## Ga3InP2Sb2 (P-4m2), -3% biaxial strain parallel to (001), zero out-of-plane strain
PET-MAD-S 1.6 (machine-learned potential) results
energy relative to the unstrained cell: 20.36 meV/atom
mean in-plane stress, positive in tension: -4.505 GPa

## AuCuI4RbTl (C2), -0.5% strain applied along the [100] axis
PET-OMat-S (machine-learned potential) results
energy relative to the unstrained cell: 0.037 meV/atom
uniaxial stress, positive in tension: -0.057 GPa

## anticotunnite dilithium oxide, -1.2% isotropic strain within the (001) plane
PBEsol results
energy relative to the unstrained cell: 1.291 meV/atom
mean in-plane stress, positive in tension: -2.319 GPa

## 3R graphite (carbon), applied [1-100]–[11-20] shear of +3.38%
r²SCAN+rVV10 results
energy relative to the unstrained cell: 14.35 meV/atom
shear stress: 15.57 GPa

## ordered BeS0.2Te0.8 (R3m), +1% isotropic strain within the (10-10) plane
SevenNet-l3i5 (machine-learned potential) results
energy relative to the unstrained cell: 1.262 meV/atom
mean in-plane stress, positive in tension: 0.943 GPa

## GeHf2 (I4/mcm), -1% strain applied along the [110] axis
PET-MAD-S 1.6 (machine-learned potential) results
energy relative to the unstrained cell: 1.293 meV/atom
uniaxial stress, positive in tension: -2.081 GPa

## CuGaHg2Se4 (I-4), applied [110]–[001] shear of +2.25%
r2SCAN results
energy relative to the unstrained cell: 1.160 meV/atom
shear stress: 0.656 GPa

## AgBi3S6 (P-1), -1.6% strain applied along the [010] axis
PET-OMat-S (machine-learned potential) results
energy relative to the unstrained cell: 1.343 meV/atom
uniaxial stress, positive in tension: -1.021 GPa